{"formula": "monoclinic (P21/c) HfO2 with Sr on 6.25% of the cation sites and W on 6.25% of the cation sites", "case": "stress-free, one quasi-random Hf28Sr2W2O64 cell", "xc": "r²SCAN+rVV10", "mean Bader charge on Sr atoms [e]": 1.58, "mean Bader charge on Hf atoms [e]": 2.72, "mean Bader charge on W atoms [e]": 3.13, "mean Bader charge on O atoms [e]": -1.34}
{"formula": "tetragonal P42/nmc HfO2 with Sr and W substituting 3.12% and 3.12% of the cations, respectively", "case": "zero pressure, one Hf30SrWO64 SQS", "xc": "r²SCAN+rVV10", "remark": "the tetragonal cell is distorted, and is tetragonal only on average", "mean Bader charge on Sr atoms [e]": 1.59, "mean Bader charge on Hf atoms [e]": 2.74, "mean Bader charge on W atoms [e]": 3.11, "mean Bader charge on O atoms [e]": -1.36}